| Formula | Case | Theory | Remark | Result |
|---|---|---|---|---|
| interstitial H near the interface of amorphous ZrO2 on amorphous Al2O3 | 0.3 Å into the amorphous Al2O3 from interface 2, bonded to 1 O at charge +1, bonded to 2 Zr at charge -1 | r2SCAN | one site in one model; one charge is only metastable; the H stays a proton, with its electrons on the stack's own atoms; its depth differs with its charge; the same calculation in HSE06 missed its lab check | Fermi level above the amorphous ZrO2 VBM at which charge states +1 and 0 have equal formation energy 4.53 eV |
| defect complex V_O + 2 H near the heterointerface of an amorphous ZrO2 film on amorphous SiO2 | 0.3 Å deep in a-ZrO2, measured from interface 1 | TASK | one site in one model; a metastable level in HSE06; the passivant doesn't stay bonded at the defect; the defect moves or rebonds away from this site; the same calculation in HSE06 missed its lab check | Fermi level above the amorphous ZrO2 VBM at which charge states +3 and +2 have equal formation energy 1.05 eV |